r2SCAN + spin-orbit coupling predicts that holes in LiSO3F (C2/m) (remark: The holes are so heavy that they may hop rather than move in bands, which the calculation assumes) has a maximum PF/τ at 300 K of 5.1 ×10¹⁰ W/(m K² s), a maximum PF/τ at 600 K of 5.4 ×10¹⁰ W/(m K² s) and a maximum PF/τ at 900 K of 4.6 ×10¹⁰ W/(m K² s).